{"formula": "Ru at the Σ5 (310)[001] symmetric tilt grain boundary in fcc Cu", "case": "substituting for Cu, 2.47 solute atoms per nm²", "xc": "PBEsol + Landauer transport", "remark": "the same calculation in r2SCAN missed its lab check on pure metals' clean boundaries; what a magnetic solute adds depends strongly on the functional; the functionals differ on the solute's moment; may not be converged; its magnetic state is unsure", "spin-resolved specific resistance (spin up) [fΩ m²]": 0.891, "spin-resolved specific resistance (spin down) [fΩ m²]": 0.891}